Simulation summary

r2SCAN ΔSCF on r2SCAN+rVV10 geometries gives an N atom (in C6H6N; bonded to H and C, and to 2 Cu of the surface) of the adsorbed product of the step aniline → NHPh* + H* (aniline dissociates at a bond to H) on clean Cu(111) surface (surface coverage 1.14 nm⁻²) (remark: not checked against measurements; the product may have lower forms) a core-level N 1s binding-energy shift (relative to N bonded to 2 H and C in gaseous aniline, after adding the adsorbate-free surface's work function) of -2.58 eV, an initial-state part of the N 1s shift (relative to N bonded to 2 H and C in gaseous aniline, after adding the adsorbate-free surface's work function) of 0.88 eV and a final-state (screening) part of the N 1s shift (relative to N bonded to 2 H and C in gaseous aniline, after adding the adsorbate-free surface's work function) of -3.46 eV. r2SCAN ΔSCF on r2SCAN+rVV10 geometries gives an N atom (in C6H16HfN2; bonded to 2 C and Hf) of the adsorbed product of the step O-H* + O-Hf(NEtMe)3* → (O)2Hf(NEtMe)2* + HNEtMe (earlier: Hf(NEtMe)4 binds at O-H and loses NEtMe as HNEtMe) on monoclinic HfO2(001) hydroxylated to 7.6 bridged OH groups/nm² (surface coverage 0.95 nm⁻²) (remark: not checked against measurements; the product may have lower forms) a core-level N 1s binding-energy shift (relative to N bonded to 2 C and Hf in gaseous Hf(NEtMe)4) of -0.11 eV, an initial-state part of the N 1s shift (relative to N bonded to 2 C and Hf in gaseous Hf(NEtMe)4) of 0.62 eV and a final-state (screening) part of the N 1s shift (relative to N bonded to 2 C and Hf in gaseous Hf(NEtMe)4) of -0.73 eV. r2SCAN ΔSCF on r2SCAN+rVV10 geometries predicts that an N atom (in C8H22MoN4; bonded to 2 C and Mo, and to W of the surface; N-C 1.44 to 1.46 Å, N-Mo 2.29 Å, N-surface W 2.14 Å; one of 2 alike) of reacted Mo(NMe2)4 (split into C8H22MoN4 (on W) and 2 × H (on W)) on bare W(110) (coverage 0.88 per nm²) (remark: not checked against measurements; other products may be lower) has a core-level N 1s binding-energy shift (relative to N bonded to 2 C and Mo in gaseous Mo(NMe2)4, after adding the adsorbate-free surface's work function) of -0.22 eV, an initial-state part of the N 1s shift (relative to N bonded to 2 C and Mo in gaseous Mo(NMe2)4, after adding the adsorbate-free surface's work function) of 2.30 eV and a final-state (screening) part of the N 1s shift (relative to N bonded to 2 C and Mo in gaseous Mo(NMe2)4, after adding the adsorbate-free surface's work function) of -2.52 eV. PBEsol ΔSCF on r2SCAN+rVV10 geometries gives an N atom (bonded to 2 H and N, and to Rh of the surface; one of 2 alike) of intact adsorbed N2H4 on clean Rh(111) surface (surface coverage 1.01 nm⁻²) (remark: not checked against measurements) a core-level N 1s binding-energy shift (relative to N bonded to 2 H and N in gaseous N2H4, after adding the adsorbate-free surface's work function) of 0.39 eV. r2SCAN ΔSCF on r2SCAN+rVV10 geometries predicts that an N atom (in C10H30N5Ta; bonded to 2 C and Ta; one of 3 alike) of reacted Ta(NMe2)5 (split into C8H24N4Ta (on Ga and O) and C2H6N (on Ga)) on bare amorphous InGaZnO4 (coverage 0.86 per nm²) (remark: not checked against measurements; one small patch, and a learned potential made the glass; other products may be lower) has a core-level N 1s binding-energy shift (relative to N bonded to 2 C and Ta in gaseous Ta(NMe2)5, the mean over its unlike such atoms) of 0.99 eV, an initial-state part of the N 1s shift (relative to N bonded to 2 C and Ta in gaseous Ta(NMe2)5, the mean over its unlike such atoms) of 1.84 eV and a final-state (screening) part of the N 1s shift (relative to N bonded to 2 C and Ta in gaseous Ta(NMe2)5, the mean over its unlike such atoms) of -0.85 eV. PBEsol ΔSCF on r2SCAN geometries gives a complex of substitutional N and substitutional As in diamond-cubic Ge (space group Fd-3m) (at the measured lattice, charge 0, atom: N with 3 Ge at 1.94 to 1.95 Å, part of the defect) (remark: such values missed their lab check; one k-point can split like atoms by about 0.3 eV; less sure, as charge may have moved towards the hole) a core-level N 1s binding-energy shift (relative to N on Ge's site at charge -1) of 0.26 eV. r2SCAN ΔSCF on r2SCAN+rVV10 geometries predicts that an N atom (in C9H17N2Zr; bonded to 2 C and Zr; N-C 1.44 to 1.46 Å, N-Zr 2.05 Å) of reacted ZrCp(NMe2)3 (split into C9H17N2Zr (on O) and C2H6N (on Si)) on surface of dried amorphous SiO2, with exposed Si atoms under strain and 1.4 free OH per square nanometre (surface coverage 0.69 nm⁻²) (remark: not checked against measurements; one small patch, and a learned potential made the glass; the surface is metastable, as it has a lower form; other products may be lower) has a core-level N 1s binding-energy shift (relative to N bonded to 2 C and Zr in gaseous ZrCp(NMe2)3) of 0.30 eV, an initial-state part of the N 1s shift (relative to N bonded to 2 C and Zr in gaseous ZrCp(NMe2)3) of 0.87 eV and a final-state (screening) part of the N 1s shift (relative to N bonded to 2 C and Zr in gaseous ZrCp(NMe2)3) of -0.57 eV. PBEsol ΔSCF on r2SCAN geometries gives a complex of interstitial N and Ge replacing Al in wurtzite AlN (space group P6_3mc) (charge -2, atom: N with 1 Ge at 1.76 Å and 4 Al at 2.03 to 2.09 Å, part of the defect) (remark: such values missed their lab check) a core-level N 1s binding-energy shift (relative to the perfect crystal) of -2.25 eV. PBEsol ΔSCF on r2SCAN+rVV10 geometries gives an N atom (bonded to 2 C and Ta, and to Mo of the surface; one of 3 alike) of intact adsorbed Ta(NMe2)5 on clean Mo(110) surface (surface coverage 0.89 nm⁻²) (remark: not checked against measurements; partly dissociated, with a bond stretched by over 18%; at best metastable, as a reacted form is lower) a core-level N 1s binding-energy shift (relative to N bonded to 2 C and Ta in gaseous Ta(NMe2)5, 1.45, 1.45 and 2.04 Å from its heavy neighbours, after adding the adsorbate-free surface's work function) of 0.45 eV. HSE06 ΔSCF on r2SCAN geometries predicts that a complex of a Si vacancy and substitutional N in diamond cubic Si (charge +1, atom: N with 3 Si at 1.84 Å, part of the defect) (remark: such values missed their lab check; one k-point can split like atoms by about 0.3 eV) has a core-level N 1s binding-energy shift (relative to N on Si's site at charge -1) of 0.85 eV. r2SCAN ΔSCF predicts that As replacing Ga in wurtzite GaN (charge 0, atom: N with 1 As at 1.93 Å and 3 Ga at 1.96 to 2.00 Å, 1.9 Å from the defect) (remark: such values missed their lab check) has a core-level N 1s binding-energy shift (relative to the perfect crystal) of 0.45 eV, an initial-state part of the N 1s shift (relative to the perfect crystal) of 0.69 eV and a final-state (screening) part of the N 1s shift (relative to the perfect crystal) of -0.24 eV. PBEsol ΔSCF on r2SCAN+rVV10 geometries predicts that an N atom (in C10H31N5Ta; bonded to 2 C and Ta; one of 4 alike) of reacted Ta(NMe2)5 (turned into C10H31N5Ta (with H from the slab, on O)) on amorphous Al2O3 bearing 7.2 OH groups per square nanometer (surface coverage 0.45 nm⁻²) (remark: not checked against measurements; one small patch, and a learned potential made the glass; the surface is metastable, as it has a lower form; other products may be lower) has a core-level N 1s binding-energy shift (relative to N bonded to 2 C and Ta in gaseous Ta(NMe2)5, the mean over its unlike such atoms) of -0.01 eV. PBEsol ΔSCF on r2SCAN+rVV10 geometries predicts that an N atom (bonded to H and 2 Si, and to Zr of the surface; donating an H bond to O) of intact adsorbed SiMe3(NHSiMe3) on bare monoclinic-phase ZrO2 (-111) substrate (surface coverage 0.75 nm⁻²) (remark: not checked against measurements; at best metastable, as a reacted form is lower) has a core-level N 1s binding-energy shift (relative to N bonded to H and 2 Si in gaseous SiMe3(NHSiMe3)) of 0.14 eV. HSE06 ΔSCF on r2SCAN geometries predicts that Ti replacing Si in β-Si3N4 (space group P6_3/m) (charge 0, atom: N with 2 Si at 1.71 Å and 1 Ti at 1.88 Å, 1.9 Å from the defect) (remark: such values missed their lab check) has a core-level N 1s binding-energy shift (relative to the same site in the perfect crystal) of -0.57 eV and a core-level N 1s binding-energy shift (relative to the mean over N's sites in the perfect crystal) of -0.88 eV. HSE06 ΔSCF predicts that an N atom (bonded to 1 H at 1.02 Å, 2 Al at 1.90 Å and 1 Ga at 1.95 Å; 0.9 Å into the Al0.25Ga0.75N from the interface at the N face (000-1) of Al0.25Ga0.75N) in a stack of SiO2 on the polar faces of Al0.25Ga0.75N (remark: atoms' shifts narrowly missed their lab check; one small model of the interface) has a core-level N 1s binding-energy shift (relative to the mean line inside the Al0.25Ga0.75N) of 0.77 eV. PBEsol ΔSCF on r2SCAN+rVV10 geometries gives an N atom (bonded to 2 C and Mo; N-C 1.46 Å, N-Mo 1.96 Å) of intact adsorbed Mo(NMe2)4 on Ru(0001), with a quarter layer of O in hcp hollows (2×2) (coverage 0.99 per nm²) (remark: not checked against measurements; partly dissociated, with a bond stretched by over 18%) a core-level N 1s binding-energy shift (relative to N bonded to 2 C and Mo in gaseous Mo(NMe2)4, after adding the adsorbate-free surface's work function) of 0.37 eV. PBEsol ΔSCF on r2SCAN+rVV10 geometries gives an N atom (bonded to 2 C and Ti, and to Si of the surface; one of 3 alike) of intact adsorbed Ti(NMe2)4 on Si-terminated bare CoSi2(111) surface (outermost trilayer Si-Co-Si) (surface coverage 0.91 nm⁻²) (remark: not checked against measurements) a core-level N 1s binding-energy shift (relative to N bonded to 2 C and Ti in gaseous Ti(NMe2)4, after adding the adsorbate-free surface's work function) of 1.27 eV. RPBE ΔSCF on r2SCAN+rVV10 geometries predicts that an N atom (in N2; bonded to N, and to Ir of the surface) of reacted N2O (split into N2 (on Ir) and O (on Ir)) on clean Ir(111) surface (surface coverage 0.98 nm⁻²) (remark: not checked against measurements; other products may be lower) has a core-level N 1s binding-energy shift (relative to N bonded to N and O in gaseous N2O, after adding the adsorbate-free surface's work function) of -6.41 eV. HSE06 ΔSCF predicts that an N atom (bonded to 2 Si at 1.63 to 1.65 Å with an angle of 127°; 0.0 Å from the defect's centre; 0.3 Å into the amorphous Si3N4 from the interface) at an N dangling bond (backed by two Si) (charge -1; 0.3 Å into the amorphous Si3N4 from the interface) in a stack of Si3N4 on (001)-oriented Si (remark: atoms' shifts narrowly missed their lab check; one small model of the interface) has a core-level N 1s binding-energy shift (relative to the mean line inside the amorphous Si3N4 without the defect) of -2.63 eV. LAK ΔSCF on r2SCAN geometries predicts that an N atom (bonded to 5 Ti at 1.98 to 2.44 Å; 2.7 Å from the defect's centre; in the electrode's outer plane) at interstitial O (1.9 Å into the amorphous ZrO2 from the electrode's outer plane) in a stack of TiN(001)–amorphous ZrO2–TiN(001) junction with O added at an areal density of 5.2 nm⁻² (remark: atoms' shifts narrowly missed their lab check; one small model of the interface; includes a wider rearrangement of the stack) has a core-level N 1s binding-energy shift (relative to the same atom without the defect) of -0.27 eV. PBEsol ΔSCF on r2SCAN+rVV10 geometries predicts that an N atom (in C3H8N; bonded to 2 C, and to 2 Zn of the surface) of the adsorbed product of the step Hf(NEtMe)4 → Hf(NEtMe)3* + NEtMe* on bare w-ZnO(10-10) (surface coverage 0.75 nm⁻²) (remark: not checked against measurements; the product may have lower forms) has a core-level N 1s binding-energy shift (relative to N bonded to 2 C and Hf in gaseous Hf(NEtMe)4) of 0.16 eV. HSE06 ΔSCF on r2SCAN geometries predicts that N on C's site next to interstitial O in 4H-SiC (space group P63mc) (4H polytype, charge +1, on the C site with 4 Si at 1.88 to 1.90 Å, atom: N with 4 Si at 1.82 to 2.03 Å and 1 O at 2.25 Å, part of the defect) (remark: such values missed their lab check) has a core-level N 1s binding-energy shift (relative to N on C's site at charge +1) of -0.33 eV. r2SCAN ΔSCF predicts that a complex of interstitial Ga and N replacing O in β-Ga2O3 (space group C2/m) (charge +2, on the Ga site with 4 O at 1.84 to 1.87 Å and the O site with 3 Ga at 1.84 to 1.94 Å, atom: N with 4 Ga at 1.81 to 1.98 Å, part of the defect) (remark: such values missed their lab check) has a core-level N 1s binding-energy shift (relative to N on O's site at charge -1) of 2.08 eV, an initial-state part of the N 1s shift (relative to N on O's site at charge -1) of 2.03 eV and a final-state (screening) part of the N 1s shift (relative to N on O's site at charge -1) of 0.05 eV. r2SCAN ΔSCF on r2SCAN+rVV10 geometries gives an N atom (bonded to 2 C and Si, and to Ru of the surface; one of 2 alike) of intact adsorbed SiH2(NMe2)2 on clean RuAl(110) slab (surface coverage 1.00 nm⁻²) (remark: not checked against measurements; at best metastable, as a reacted form is lower) a core-level N 1s binding-energy shift (relative to N bonded to 2 C and Si in gaseous SiH2(NMe2)2, after adding the adsorbate-free surface's work function) of -1.01 eV, an initial-state part of the N 1s shift (relative to N bonded to 2 C and Si in gaseous SiH2(NMe2)2, after adding the adsorbate-free surface's work function) of 1.78 eV and a final-state (screening) part of the N 1s shift (relative to N bonded to 2 C and Si in gaseous SiH2(NMe2)2, after adding the adsorbate-free surface's work function) of -2.79 eV. r2SCAN ΔSCF on r2SCAN+rVV10 geometries predicts that an N atom (bonded to 2 C and Hf; one of 2 alike) of intact adsorbed Hf(NMe2)4 on bare C54-phase TiSi2(001) (surface coverage 0.64 nm⁻²) (remark: not checked against measurements; the thin slab distorts; the surface is metastable, as it has a lower form) has a core-level N 1s binding-energy shift (relative to N bonded to 2 C and Hf in gaseous Hf(NMe2)4, after adding the adsorbate-free surface's work function) of -0.96 eV, an initial-state part of the N 1s shift (relative to N bonded to 2 C and Hf in gaseous Hf(NMe2)4, after adding the adsorbate-free surface's work function) of 0.77 eV and a final-state (screening) part of the N 1s shift (relative to N bonded to 2 C and Hf in gaseous Hf(NMe2)4, after adding the adsorbate-free surface's work function) of -1.73 eV.